DFT-r2SCAN run on Sr3C (strontium carbide) in Cmme, 1.5 GPa finished: longest Sr bond length in the first coordination shell = 4.390 Å, (V − V_0)/V_0 = -9.367 %
DFT-r2SCAN run on SiGeO4 in Cmmm finished: theoretical density = 5.332 g/cm3, mean nearest-neighbor separation = 1.804 Å, lattice parameter a = 6.047 Å, length of lattice vector b = 6.112 Å, c = 2.776 Å, mean bond length between the Si site and its 6 nearest neighbours = 1.794 Å
DFT-HSE06 run on GaMgSiN3 in Cc finished: lattice parameter a = 9.499 Å, length of lattice vector b = 5.491 Å, c = 4.980 Å, theoretical density = 4.197 g/cm3, mean nearest-neighbor separation = 1.818 Å, angle β between the conventional lattice vectors a and c = 90.05 °
DFT-HSE06 run on CuAgSe3 (copper silver selenide) in C2 finished: computed band gap = 0.00 eV
DFT-HSE06 run on kotulskite (palladium monotelluride), [1-100]–[0001] shear strain: +2.25% finished: frequency of the lowest Γ-point optical mode (negative values denote imaginary frequencies) = 76.13 cm⁻¹
HSE06+D3(BJ) run on TiPt2S5Se in Cm, -0.75% uniaxial strain along [100] finished: computed smallest valence-to-conduction band gap at the same k-point = 1.342 eV
DFT-PBEsol run on intermetallic FeCoPt2Ni2 in P-6m2 finished: net magnetic moment μ = 1.14 Bohr magnetons per atom
DFT-PBEsol run on Heusler AlCo2Ta, +2% biaxial strain parallel to (110), zero out-of-plane strain finished: mean nearest-neighbor separation = 2.565 Å, minimum distance from Co to its nearest neighbors = 2.564 Å, longest Co bond length in the first coordination shell = 2.603 Å
DFT-r2SCAN run on B2 AlIr in Pm-3m, 16 GPa (remark: without LO-TO splitting) finished: maximum zone-center phonon frequency (no LO-TO splitting) = 335 cm⁻¹
PET-OMat-S (machine-learned potential) run on intermetallic Fe5Pb in P4/mmm finished: bulk modulus K = 102 GPa
DFT-PBEsol run on intermetallic Au6In in R-3 finished: DOS near E_F (about ±0.2 eV) = 0.339 states/eV per atom
r2SCAN+rVV10 run on Al4Ge4Te3S in Pm finished: computed band gap = 1.02 eV